Computed values

- Ba3C4Ni (C2/m): r²SCAN G 17.5 GPa, Young's modulus 46.4 GPa, ν 0.33, theoretical density 5.11 g/cm³, bulk modulus (K) 42.8 GPa, universal elastic anisotropy index 6.2
- Bi3CuS5 (C2/m): r²SCAN G 16.3 GPa, Young's modulus 43.0 GPa, ν 0.32, theoretical density 6.47 g/cm³, bulk modulus (K) 35.5 GPa, universal elastic anisotropy index 2.3
- CaYV2O6 (P21): r2SCAN+U G 97.4 GPa, Young's modulus 249 GPa, ν 0.28, theoretical density 4.92 g/cm³, bulk modulus (K) 187 GPa, universal elastic anisotropy index 0.13
- Mg8Ir2Pd (Immm): r²SCAN G 25.4 GPa, Young's modulus 68.8 GPa, ν 0.35, theoretical density 5.81 g/cm³, bulk modulus (K) 78.0 GPa, universal elastic anisotropy index 6.4
- C2PuW (Pnma): r²SCAN G 134 GPa, Young's modulus 333 GPa, ν 0.24, theoretical density 14.4 g/cm³, bulk modulus (K) 213 GPa, universal elastic anisotropy index 0.19
- Zr3TiRu4 (Pmmm): r²SCAN G 92.8 GPa, Young's modulus 241 GPa, ν 0.30, theoretical density 9.06 g/cm³, bulk modulus (K) 198 GPa, universal elastic anisotropy index 0.42
- FeIr2 (Cmcm): r²SCAN G 125 GPa, Young's modulus 326 GPa, ν 0.31, theoretical density 18 g/cm³, bulk modulus (K) 281 GPa, universal elastic anisotropy index 0.31
- C11H18EuI2N4O3 (P-1): r2SCAN+rVV10 G 5.8 GPa, Young's modulus 15.3 GPa, ν 0.33, theoretical density 2.48 g/cm³, bulk modulus (K) 14.1 GPa, universal elastic anisotropy index 1.9
- K2AgP (Cmcm): r2SCAN+rVV10 G 14.0 GPa, Young's modulus 35.9 GPa, ν 0.28, theoretical density 3.29 g/cm³, bulk modulus (K) 27.2 GPa, universal elastic anisotropy index 1.3
- AsBi3Sc4 (Cmmm): r2SCAN+rVV10 G 41.5 GPa, Young's modulus 104 GPa, ν 0.26, theoretical density 7.30 g/cm³, bulk modulus (K) 71.8 GPa, universal elastic anisotropy index 0.86
- NiRh5Zn4 (P4/mmm): r²SCAN G 81.2 GPa, Young's modulus 214 GPa, ν 0.32, theoretical density 10.5 g/cm³, bulk modulus (K) 200 GPa, universal elastic anisotropy index 1.3
- AgO7P2Sr (P21/c): r²SCAN G 30.4 GPa, Young's modulus 78.6 GPa, ν 0.29, theoretical density 4.18 g/cm³, bulk modulus (K) 61.4 GPa, universal elastic anisotropy index 0.86
- AgTe3 (Im-3m): r2SCAN+rVV10 G 23.5 GPa, Young's modulus 62.4 GPa, ν 0.33, theoretical density 7.27 g/cm³, bulk modulus (K) 59.8 GPa, universal elastic anisotropy index 2.2
- GaS5Sr2Ti (Cmc21): r²SCAN G 30.8 GPa, Young's modulus 77.4 GPa, ν 0.26, theoretical density 3.74 g/cm³, bulk modulus (K) 52.0 GPa, universal elastic anisotropy index 0.53
- Ge7Nb10 (P-31m): r²SCAN G 96.5 GPa, Young's modulus 247 GPa, ν 0.28, theoretical density 8.39 g/cm³, bulk modulus (K) 186 GPa, universal elastic anisotropy index 0.23
- AuCuInZr (F-43m): r²SCAN G 34.4 GPa, Young's modulus 95.1 GPa, ν 0.38, theoretical density 10.8 g/cm³, bulk modulus (K) 135 GPa, universal elastic anisotropy index 3.3
- Al11CuY (C2/m): r²SCAN G 30.5 GPa, Young's modulus 82.2 GPa, ν 0.35, theoretical density 3.42 g/cm³, bulk modulus (K) 89.5 GPa, universal elastic anisotropy index 0.48
- CrKO6Os (P312): r²SCAN G 25.9 GPa, Young's modulus 67.3 GPa, ν 0.30, theoretical density 4.74 g/cm³, bulk modulus (K) 40.4 GPa, universal elastic anisotropy index 3.2
- Ag3B5O9 (P212121): r²SCAN G 47.3 GPa, Young's modulus 119 GPa, ν 0.26, theoretical density 4.96 g/cm³, bulk modulus (K) 78.9 GPa, universal elastic anisotropy index 0.28
- Heusler Ag2HoIn: r²SCAN G 28.1 GPa, Young's modulus 76.3 GPa, ν 0.36, theoretical density 9.97 g/cm³, bulk modulus (K) 88.8 GPa, universal elastic anisotropy index 2.8
- Ba2O7Si2Zn (C2/c): r²SCAN G 36.3 GPa, Young's modulus 95.4 GPa, ν 0.31, theoretical density 4.72 g/cm³, bulk modulus (K) 83.4 GPa, universal elastic anisotropy index 0.74; vs expt.: Ba2O7Si2Zn (C2/c): density 4.75 g/cm³ (Eu-doped)
- As2Ba3P4Sr3 (P-62m): r2SCAN+rVV10 G 24.2 GPa, Young's modulus 61.4 GPa, ν 0.27, theoretical density 4.18 g/cm³, bulk modulus (K) 43.9 GPa, universal elastic anisotropy index 0.16
- Co3Pd (P-6m2): r²SCAN G 86.4 GPa, Young's modulus 228 GPa, ν 0.32, theoretical density 9.83 g/cm³, bulk modulus (K) 207 GPa, universal elastic anisotropy index 0.09
- AlGa2S6Sc (C2/c): r²SCAN G 39.9 GPa, Young's modulus 103 GPa, ν 0.28, theoretical density 3.34 g/cm³, bulk modulus (K) 78.7 GPa, universal elastic anisotropy index 0.51
- C2A (Ca2Al2O5) (Fmmm): r²SCAN G 76.3 GPa, Young's modulus 195 GPa, ν 0.28, theoretical density 3.47 g/cm³, bulk modulus (K) 144 GPa, universal elastic anisotropy index 0.61; vs expt.: Ca2Al2O5 (Ima2): density 3.481 g/cm³ (X-ray density)
- BaCu2P2S6 (P-1): r²SCAN G 16.8 GPa, Young's modulus 43.8 GPa, ν 0.31, theoretical density 3.35 g/cm³, bulk modulus (K) 36.1 GPa, universal elastic anisotropy index 1.7
- BiCl2KO4S (P212121): r²SCAN G 12.6 GPa, Young's modulus 31.9 GPa, ν 0.27, theoretical density 3.85 g/cm³, bulk modulus (K) 21.8 GPa, universal elastic anisotropy index 0.94
- La11O36V12 (P1): r2SCAN+U G 84.2 GPa, Young's modulus 218 GPa, ν 0.29, theoretical density 6.31 g/cm³, bulk modulus (K) 175 GPa, universal elastic anisotropy index 0.08
- Sc4CS3 (Cmmm): r²SCAN G 82.8 GPa, Young's modulus 200 GPa, ν 0.21, theoretical density 3.62 g/cm³, bulk modulus (K) 115 GPa, universal elastic anisotropy index 0.18
- AlNiSi (Pnma): r²SCAN G 66.5 GPa, Young's modulus 174 GPa, ν 0.31, theoretical density 4.58 g/cm³, bulk modulus (K) 150 GPa, universal elastic anisotropy index 0.16
- CoNi3Si4 (P21/m): r²SCAN G 90.2 GPa, Young's modulus 234 GPa, ν 0.29, theoretical density 6.11 g/cm³, bulk modulus (K) 189 GPa, universal elastic anisotropy index 3.0
- F6RhTi (P-1): r2SCAN+U G 21.7 GPa, Young's modulus 50.4 GPa, ν 0.16, theoretical density 4.16 g/cm³, bulk modulus (K) 21.9 GPa, universal elastic anisotropy index 6.0